Simulation summary

LDA+SOC gives Cu2SnS3 (space group Imm2) an electronic DOS in a window of about ±0.2 eV centered on the Fermi energy of 0.072 states/eV per atom.
PET-OMAD-S (machine-learned potential) predicts that tetragonal HfV2In4 (space group #139) has a lowest optical phonon frequency at Γ (imaginary shown as negative) of 59.97 cm⁻¹.
PBEsol+D3 predicts that LiLaSe2 (space group R-3m) has a formation enthalpy of -1.79 eV atom⁻¹.
AM05 predicts that rhombohedral Ba4TeSe3 (space group #166) (remark: doubtful: it includes the strain energy of another functional's geometry) has a formation enthalpy of -1.97 eV atom⁻¹.
HSE06 gives SnGe3 (space group P-4m2) (+0.5% biaxial strain in the (001) plane) a computed band-gap energy of 0.00 eV.
r²SCAN predicts that Sr2Ga3Ge (space group Pmm2) has a computed band-gap energy of 0.00 eV.
mBJ gives triclinic InPS2Se2 (space group #1) a computed lowest direct bandgap of 2.953 eV.
PBEsol gives ZrSiNbN3 (space group P3m1) a mean atomic volume of 9.9 Å³ per atom.
DD-RSH-CAM predicts that trigonal BaMg2Sb2 (space group #164) has a computed band-gap energy of 1.34 eV.
PET-OMAD-S (machine-learned potential) predicts that orthorhombic WSi3C4 (space group #38) has a formation enthalpy of 0.15 eV atom⁻¹.
HSE06 gives Ir3In2Al (space group P4/mmm) (+3.6% biaxial strain in the (001) plane) (remark: without LO-TO splitting) a highest-frequency Γ mode without LO–TO splitting of 351 cm⁻¹.
PBEsol predicts that orthorhombic BeCdSe2 (space group #26) has a B0 of 63 GPa.
PBEsol gives Ba2HgGe (space group Fm-3m) (on the lattice of Sr2HgGe) an electronic DOS in a window of about ±0.2 eV centered on the Fermi energy of 0.140 states/eV per atom.
HISS+SOC predicts that cubic Hf3TaO (space group #221) (+1.5% axial strain in the [110] direction) has an electronic DOS in a window of about ±0.2 eV centered on the Fermi energy of 0.332 states/eV per atom, an energy relative to the unstrained structure of 3.525 meV/atom and a uniaxial stress σ (positive in tension) of 4.104 GPa.
HSE06 predicts that tetragonal NaCuC2 (space group #123) has a computed band-gap energy of 2.20 eV.
PBEsol gives monoclinic Y4BiP2Se (space group #10) a lowest optical phonon frequency at Γ (imaginary shown as negative) of 81.56 cm⁻¹.